Calculated properties

With DFT (PBE), we obtain for the lithium chromium indium fluoride LiCr2InF8 in I422 ((001)-plane biaxial strain: -1.2%) (remark: doubtful) a harmonic average of the effective mass of holes over crystal directions of 5.385 m_e.

Calculations on scandium orthoaluminate in R32 ([0001] axis strained by +2.4%, remaining dimensions unchanged) with DFT (PBE) (remark: doubtful) yield a harmonic average of the effective mass of holes over crystal directions of 1.368 m_e.